Computed values

1. interstitial F atom at the (101) twin interface of TiSi2 (C54), most stable site, one solute atom per 0.80 nm², with a the shortest axis and c the longest: r2SCAN solute-to-nearest-Si distance for the F solute 1.69 angstrom, solute-to-nearest-Ti distance for the F solute 2.20 angstrom, F solute charge from Bader analysis -0.98 e, site volume of the F solute from Voronoi tessellation 11.3 Å³
2. interstitial F at the coincidence interface of Si-terminated CoSi2(111) with β-Si3N4(0001), most stable site, one solute atom per 0.49 nm², matched at 4:1 surface cells, rotated by 0°, Si3N4 strained by -1.2% and -1.2%: r2SCAN (remark: an idealized interface, with no sites tried inside the Si3N4) solute-to-nearest-Si distance for the F solute 1.73 angstrom, solute-to-nearest-Co distance for the F solute 1.90 angstrom, solute-to-nearest-N distance for the F solute 2.32 angstrom, F solute charge from Bader analysis -0.87 e, site volume of the F solute from Voronoi tessellation 12.5 Å³